DFT (PBE) gives cubic BP (-3% (111) biaxial strain) a mean clamped-ion dielectric constant of 9.181, a n$_{avg}$ (long-wavelength limit, mean over directions) of 3.030 and a birefringence n$_{∥}$ − n$_{⊥}$ relative to the optic axis of 0.057. As measured, unstrained BP (F-43m) has an electronic permittivity of 7.8 (300 K) and a refractive index of 3.34 (at 458 nm, 298 K, Brewster angle).

PBE+D3(BJ) gives AlBNP (space group P-6m2) (+1.5% shear strain between [1-100] and [11-20]) (remark: doubtful) a mean clamped-ion dielectric constant of 11.30.

AM05 gives ZnTe (space group F$\bar{4}$3m) (+1.5% (001) biaxial strain) (remark: doubtful) a mean clamped-ion dielectric constant of 9.256. When unstrained ZnTe (F-43m) is measured, the electronic permittivity is 7.28 (300 K).

DFT (PBE) gives Mg$_{5}$Se$_{2}$Te$_{3}$ (space group C2/m) (+3.38% [100]/[010] shear strain) (remark: doubtful) a mean clamped-ion dielectric constant of 8.024 and a n$_{avg}$ (long-wavelength limit, mean over directions) of 2.833.